Simulation summary

Task: estimate the PBEsol on rescaled r2SCAN geometries result for H in an interstitial position in N3Nb4 (I4/mmm) (1 bar H2 atmosphere, in the absence of compound formation) (remark: not checked against measurements; beyond the dilute limit, so only a formal value).
Answer: common logarithm of the equilibrium H-to-host atom ratio in solid solution at 100 °C 8.1, common logarithm of the equilibrium H-to-host atom ratio in solid solution at 400 °C 2.6 and common logarithm of the equilibrium H-to-host atom ratio in solid solution at 800 °C 0.2

Task: estimate the r2SCAN+rVV10 on rescaled r2SCAN geometries result for H in an interstitial position in N3Ta4 (I4/mmm) (1 bar H2 atmosphere, in the absence of compound formation) (remark: not checked against measurements).
Answer: common logarithm of the equilibrium H-to-host atom ratio in solid solution at 100 °C -2.6, common logarithm of the equilibrium H-to-host atom ratio in solid solution at 400 °C -3.2 and common logarithm of the equilibrium H-to-host atom ratio in solid solution at 800 °C -3.4